r²SCAN gives magnetite (Fe3O4) in Fd-3m a near-Fermi-level density of states (DOS, window half-width ≈ 0.4 eV) of 0.474 states/eV per atom, a near-E_F spin polarization of -99.89 % and a largest atomic spin magnetic moment of 3.962 μ_B. Experiment gives it an ordered moment of 3.7 μB (powder, for Fe, 298 K, B (octahedral) site, room temperature uncertain). PBEsol+SOC gives MnIn in Pm-3m (remark: not the ground state) a near-Fermi-level density of states (DOS, window half-width ≈ 0.4 eV) of 1.139 states/eV per atom, a largest atomic spin magnetic moment of 3.287 μ_B and a largest orbital moment magnitude on any atom of 0.038 μ_B. optB86b-vdW gives CoNi3Si8 in Cmmm a near-Fermi-level density of states (DOS, window half-width ≈ 0.4 eV) of 0.217 states/eV per atom. optB86b-vdW predicts that Ge13C in I-4m2 (ε_biax = +2% in the (001) plane) has a near-Fermi-level density of states (DOS, window half-width ≈ 0.4 eV) of 0.107 states/eV per atom. vdW-DF3-opt2 gives Sc6N3S2O in C2/m a near-Fermi-level density of states (DOS, window half-width ≈ 0.4 eV) of 0.303 states/eV per atom. DFT-LDA predicts that Sc2SbS in C2/m has a near-Fermi-level density of states (DOS, window half-width ≈ 0.4 eV) of 0.485 states/eV per atom. GGA-PBEsol predicts that ScGaCo2 in I4/mmm has a near-Fermi-level density of states (DOS, window half-width ≈ 0.4 eV) of 0.443 states/eV per atom and a highest zone-center phonon frequency of the computed cell of 301.7 1/cm. GGA-PBEsol predicts that W5MoN6 in P3m1 has a near-Fermi-level density of states (DOS, window half-width ≈ 0.4 eV) of 0.665 states/eV per atom, a VRH shear modulus G of 73.42 GPa, a modulus of elasticity (Hill average) of 204.3 GPa, an elastic constant C11 of 372.4 GPa, an elastic constant C12 of 237.9 GPa and an elastic constant C13 of 258.9 GPa. AM05 gives SrNiAgSi2 in F222 a near-Fermi-level density of states (DOS, window half-width ≈ 0.4 eV) of 0.549 states/eV per atom. DFT-LDA predicts that CrWSb4 in I422 has a near-Fermi-level density of states (DOS, window half-width ≈ 0.4 eV) of 0.777 states/eV per atom, a near-E_F spin polarization of 8.20 % and a largest atomic spin magnetic moment of 2.233 μ_B. DFT-LDA predicts that Hf3Nb5Ru4 in I4/mmm (-1% uniaxial strain along [001]) has a near-Fermi-level density of states (DOS, window half-width ≈ 0.4 eV) of 0.845 states/eV per atom. r²SCAN gives In3Al3N2Sb4 in P3m1 a near-Fermi-level density of states (DOS, window half-width ≈ 0.4 eV) of 0.191 states/eV per atom. HSE gives Cr8AlIn in P-1 (remark: not the ground state; doubtful) a near-Fermi-level density of states (DOS, window half-width ≈ 0.4 eV) of 0.424 states/eV per atom, a VRH shear modulus G of 133.9 GPa, a modulus of elasticity (Hill average) of 334.9 GPa, a highest zone-center phonon frequency of the computed cell of 380.2 1/cm, a Poisson's ratio (Voigt–Reuss–Hill average) of 0.251 and a speed of sound (longitudinal, polycrystalline) of 7.301 km/s. OFR2 gives Ba2Cd2Au4ZnAg in C222 a near-Fermi-level density of states (DOS, window half-width ≈ 0.4 eV) of 0.412 states/eV per atom. r2SCAN+D3(BJ)-ATM+SOC gives Sc6Bi3TeSe2 in C2/m a near-Fermi-level density of states (DOS, window half-width ≈ 0.4 eV) of 0.522 states/eV per atom. r²SCAN gives Ca2LaYZn2 in Pm a near-Fermi-level density of states (DOS, window half-width ≈ 0.4 eV) of 0.926 states/eV per atom, a highest zone-center phonon frequency of the computed cell of 190.5 1/cm and an energy of mixing ΔE_mix (reference states: CaLaZn and CaYZn, both in space group I4mm) of 15.28 meV/atom. PBEsol+SOC predicts that CaRu2S2O4 in C2 has a near-Fermi-level density of states (DOS, window half-width ≈ 0.4 eV) of 0.700 states/eV per atom and a largest atomic spin magnetic moment of 0.000 μ_B. r²SCAN predicts that MgFePt2 in P4/mmm has a near-Fermi-level density of states (DOS, window half-width ≈ 0.4 eV) of 0.481 states/eV per atom, a near-E_F spin polarization of -55.43 % and a largest atomic spin magnetic moment of 3.387 μ_B. HSE gives CaLa2CoNi in Pm a near-Fermi-level density of states (DOS, window half-width ≈ 0.4 eV) of 0.660 states/eV per atom and a highest zone-center phonon frequency of the computed cell of 176.8 1/cm. BEEF-vdW gives Nb3CN2 in Ima2 a near-Fermi-level density of states (DOS, window half-width ≈ 0.4 eV) of 0.289 states/eV per atom. r2SCAN+rVV10 predicts that Mn3MoS8 in R-3m has a near-Fermi-level density of states (DOS, window half-width ≈ 0.4 eV) of 0.302 states/eV per atom, a near-E_F spin polarization of 68.91 %, a highest zone-center phonon frequency of the computed cell of 359.5 1/cm and a largest atomic spin magnetic moment of 3.256 μ_B. BEEF-vdW predicts that Sn4Te3S2Se3 in Cm (remark: doubtful: it relaxed to a cell whose proportions differ from the given one's by over 8%) has a near-Fermi-level density of states (DOS, window half-width ≈ 0.4 eV) of 0.239 states/eV per atom and an energy of mixing ΔE_mix (reference states: Sn4S5Se3 and Sn4Te5Se3, both in space group P3m1) of 1.902 meV/atom. rev-vdW-DF2 predicts that Ni6Au3Zn2Cu in C2/m has a near-Fermi-level density of states (DOS, window half-width ≈ 0.4 eV) of 1.095 states/eV per atom, a near-E_F spin polarization of -26.75 % and a largest atomic spin magnetic moment of 0.307 μ_B. SG4 predicts that HfNbWAl9 in Fmm2 has a near-Fermi-level density of states (DOS, window half-width ≈ 0.4 eV) of 0.229 states/eV per atom. r²SCAN gives Ta2CrMnCo2 in C2/m (remark: doubtful) a near-Fermi-level density of states (DOS, window half-width ≈ 0.4 eV) of 1.025 states/eV per atom, a near-E_F spin polarization of -9.83 % and a largest atomic spin magnetic moment of 2.576 μ_B. vdW-DF-C09 gives Ti4FeZn in P4/mmm a near-Fermi-level density of states (DOS, window half-width ≈ 0.4 eV) of 0.818 states/eV per atom. r²SCAN gives Ti3GaC in Pm-3m a near-Fermi-level density of states (DOS, window half-width ≈ 0.4 eV) of 0.630 states/eV per atom, a VRH shear modulus G of 103.6 GPa, a modulus of elasticity (Hill average) of 256.6 GPa, an elastic constant C11 of 344.5 GPa, an elastic constant C12 of 72.96 GPa and an elastic constant C44 of 86.40 GPa. HSE predicts that PdSi2 in Fm-3m has a near-Fermi-level density of states (DOS, window half-width ≈ 0.4 eV) of 0.242 states/eV per atom. r²SCAN predicts that Y6Co4NiPd in I4/mmm (-2.4% uniaxial strain along [100]) has a near-Fermi-level density of states (DOS, window half-width ≈ 0.4 eV) of 0.450 states/eV per atom, a near-E_F spin polarization of 21.20 %, a largest atomic spin magnetic moment of 1.354 μ_B, a strain energy of 4.350 meV/atom and a longitudinal stress in uniaxial tension (+) or compression (−) of -2.946 GPa. r²SCAN predicts that Ti8CuAgZn2 in I4/mmm has a near-Fermi-level density of states (DOS, window half-width ≈ 0.4 eV) of 0.743 states/eV per atom, a highest zone-center phonon frequency of the computed cell of 294.0 1/cm and an energy of mixing ΔE_mix (reference states: Ti4AgZn and Ti4CuZn, both in space group P4/mmm) of 13.12 meV/atom. optB88-vdW predicts that LaTi2PdRh in Fmm2 has a near-Fermi-level density of states (DOS, window half-width ≈ 0.4 eV) of 0.921 states/eV per atom. SCAN+rVV10 gives Zr3TaSi4Te4 in I4mm a near-Fermi-level density of states (DOS, window half-width ≈ 0.4 eV) of 0.276 states/eV per atom.